Simulation summary

Cd2 Sb3 Sn2 in R-3m, no. 166 by r²SCAN, from the Fermi surface => r2SCAN mean plasma frequency ω_p 3.67 eV
sinoite (Si2ON2) by r²SCAN => magnetization M 0.00 Bohr magnetons per atom
ScHf4Tc3O in P4/mmm by r²SCAN => volume 16.7 Å³/atom
TiCuGe in Pnma, (112) surface by r²SCAN+rVV10 => surface energy per unit area 1.93 J/m^2
Al3 C4 Ca2 in C2/m, no. 12 by Meep, on r²SCAN with the gap of HSE06 => wire-grid extinction ratio (ER) at λ = 193 nm 35.3 dB, WGP transmittance at 193 nm 24 %
half-Heusler MgPtSn by r²SCAN => magnetization M 0.00 Bohr magnetons per atom
W2RuB6 in Cmcm by r²SCAN => magnetization M 0.00 Bohr magnetons per atom
Li1 S2 Sb1 in R-3m, no. 166 by HSE06 => calculated band-gap energy 1.48 eV